crystal, space group, theory, result
BaIn₆Pt₄, "P6̄m2, #187", r2SCAN, elastic constant (C11) 156 GPa; elastic constant (C12) 77.9 GPa; elastic constant (C13) 83.4 GPa; elastic constant (C33) 154 GPa; elastic constant (C44) 43.7 GPa
crocoite (lead(II) chromate), -, r2SCAN, elastic constant (C46) -7.6 GPa
C₁₆H₁₄CdN₂O₆, "C2/c, #15", r²SCAN+rVV10, elastic constant (C44) 23.8 GPa; elastic constant (C55) 3.8 GPa; elastic constant (C66) 4.7 GPa; elastic constant (C15) -1.7 GPa; elastic constant (C25) 2.2 GPa; elastic constant (C35) -0.5 GPa
O₆Pb₄Ti, "Cc, #9", r2SCAN, elastic constant (C11) 56.4 GPa; elastic constant (C12) 11.8 GPa; elastic constant (C13) 32.2 GPa; elastic constant (C22) 51.1 GPa; elastic constant (C23) 19.2 GPa; elastic constant (C33) 70.5 GPa
FeMgO₄Si olivine, -, r²SCAN+U, elastic constant (C11) 182 GPa; elastic constant (C12) 91.5 GPa; elastic constant (C13) 84.2 GPa; elastic constant (C22) 258 GPa; elastic constant (C23) 85.2 GPa; elastic constant (C33) 292 GPa
InSr₂, "I4/mmm, #139", r2SCAN, elastic constant (C11) 37.9 GPa; elastic constant (C12) 12.3 GPa; elastic constant (C13) 14.1 GPa; elastic constant (C33) 27.0 GPa; elastic constant (C44) 16.0 GPa; elastic constant (C66) 18.6 GPa
praseodymium cuprate (Pr₂CuO₄), "Cmce, #64", r2SCAN, elastic constant (C44) 67.9 GPa; elastic constant (C55) 101 GPa; elastic constant (C66) 48.8 GPa
GaNi₆Ta, "P4/mmm, #123", r2SCAN, elastic constant (C11) 326 GPa; elastic constant (C12) 171 GPa; elastic constant (C13) 176 GPa; elastic constant (C33) 306 GPa; elastic constant (C44) 141 GPa; elastic constant (C66) 137 GPa
Ba₂HfO₆Ti, "P4mm, #99", r2SCAN, elastic constant (C11) 320 GPa; elastic constant (C12) 94.1 GPa; elastic constant (C13) 87.0 GPa; elastic constant (C33) 230 GPa; elastic constant (C44) 103 GPa; elastic constant (C66) 102 GPa
AuCo₂Sc₅, "I4/mcm, #140", r2SCAN, elastic constant (C11) 105 GPa; elastic constant (C12) 97.8 GPa; elastic constant (C13) 75.7 GPa; elastic constant (C33) 82.3 GPa; elastic constant (C44) 23.3 GPa; elastic constant (C66) 28.3 GPa
AuLa₂Pt, "P2₁/m, #11", r2SCAN, elastic constant (C11) 94.3 GPa; elastic constant (C12) 72.2 GPa; elastic constant (C13) 58.6 GPa; elastic constant (C22) 109 GPa; elastic constant (C23) 71.5 GPa; elastic constant (C33) 98.4 GPa
TaCr2, Fd-3m, r2SCAN, elastic constant (C11) 350 GPa; elastic constant (C12) 215 GPa; elastic constant (C44) 96.2 GPa
B₂₉Na₂, "Imm2, #44", r2SCAN, elastic constant (C44) 114 GPa; elastic constant (C55) 178 GPa; elastic constant (C66) 78.6 GPa
AgCrCuF₆, "C2/c, #15", r²SCAN+U, elastic constant (C46) -4.3 GPa
Ca₂O₆PdSn, "P2₁/c, #14", r2SCAN, elastic constant (C46) -2.3 GPa
NiRh₆Zn, "C2/m, #12", r2SCAN, elastic constant (C44) 151 GPa; elastic constant (C55) 104 GPa; elastic constant (C66) 150 GPa; elastic constant (C15) -30.6 GPa; elastic constant (C25) -3.1 GPa; elastic constant (C35) 34.9 GPa
F₆Sn₂V, "C2/m, #12", r²SCAN+U+rVV10, elastic constant (C44) 32.8 GPa; elastic constant (C55) 14.8 GPa; elastic constant (C66) 6.8 GPa; elastic constant (C15) -8.4 GPa; elastic constant (C25) -3.3 GPa; elastic constant (C35) -0.1 GPa
B₄Rh₅Ru, "C2/m, #12", r2SCAN, elastic constant (C44) 101 GPa; elastic constant (C55) 100 GPa; elastic constant (C66) 116 GPa; elastic constant (C15) 6.5 GPa; elastic constant (C25) 1.0 GPa; elastic constant (C35) -47.7 GPa
FeNi3, P63/mmc, r2SCAN, elastic constant (C11) 358 GPa; elastic constant (C12) 156 GPa; elastic constant (C13) 121 GPa; elastic constant (C33) 395 GPa; elastic constant (C44) 80.2 GPa
Co₂In₄La₃, "P6̄, #174", r2SCAN, elastic constant (C11) 97.3 GPa; elastic constant (C12) 37.5 GPa; elastic constant (C13) 53.1 GPa; elastic constant (C33) 74.8 GPa; elastic constant (C44) 51.3 GPa
CuMo3S4, P-1, r2SCAN, elastic constant (C11) 177 GPa; elastic constant (C12) 44.9 GPa; elastic constant (C13) 75.6 GPa; elastic constant (C22) 162 GPa; elastic constant (C23) 50.9 GPa; elastic constant (C33) 182 GPa
lanthanum fluoroselenide (LaSeF), "P6₃/mmc, #194", r2SCAN, elastic constant (C11) 165 GPa; elastic constant (C12) 81.3 GPa; elastic constant (C13) 44.4 GPa; elastic constant (C33) 119 GPa; elastic constant (C44) 45.8 GPa
Si₄Y₅, "P2₁/c, #14", r2SCAN, elastic constant (C44) 46.8 GPa; elastic constant (C55) 49.9 GPa; elastic constant (C66) 52.8 GPa; elastic constant (C15) -0.5 GPa; elastic constant (C25) 0.1 GPa; elastic constant (C35) -21.4 GPa
Nb₂PdSn, "P2₁/m, #11", r2SCAN, elastic constant (C46) 4.4 GPa
O₅S₂Sc₂Ti₂, "I4/mmm, #139", r2SCAN, elastic constant (C11) 270 GPa; elastic constant (C12) 88.3 GPa; elastic constant (C13) 115 GPa; elastic constant (C33) 228 GPa; elastic constant (C44) 47.9 GPa; elastic constant (C66) 101 GPa
P₂RhSe₃Y₆, "C2/m, #12", r2SCAN, elastic constant (C46) -6.8 GPa
Au₈In₃Sr₃, "C2/m, #12", r2SCAN, elastic constant (C11) 96.1 GPa; elastic constant (C12) 63.8 GPa; elastic constant (C13) 51.3 GPa; elastic constant (C22) 106 GPa; elastic constant (C23) 64.0 GPa; elastic constant (C33) 80.6 GPa
CaLaRh₄Sn₂, "P6̄m2, #187", r2SCAN, elastic constant (C11) 159 GPa; elastic constant (C12) 71.2 GPa; elastic constant (C13) 39.2 GPa; elastic constant (C33) 83.2 GPa; elastic constant (C44) 26.3 GPa
Ca₇IrN₆, "Ibam, #72", r2SCAN, elastic constant (C11) 189 GPa; elastic constant (C12) 52.3 GPa; elastic constant (C13) 44.7 GPa; elastic constant (C22) 208 GPa; elastic constant (C23) 52.0 GPa; elastic constant (C33) 136 GPa
Cs₄Fe₂O₅, "C2/c, #15", r²SCAN+U, elastic constant (C44) 17.6 GPa; elastic constant (C55) 18.7 GPa; elastic constant (C66) 12.0 GPa; elastic constant (C15) -2.8 GPa; elastic constant (C25) 3.5 GPa; elastic constant (C35) 5.1 GPa
Ba2Mg3Au2, C2/m, r2SCAN, elastic constant (C11) 46.6 GPa; elastic constant (C12) 27.8 GPa; elastic constant (C13) 22.0 GPa; elastic constant (C22) 56.8 GPa; elastic constant (C23) 29.7 GPa; elastic constant (C33) 45.6 GPa
La₂P₄ScZr, "P2/m, #10", r2SCAN, elastic constant (C46) 22.0 GPa